DFT results

* FeCoPt (Imm2, orthorhombic): r²SCAN mean atomic volume 13.0 A^3/atom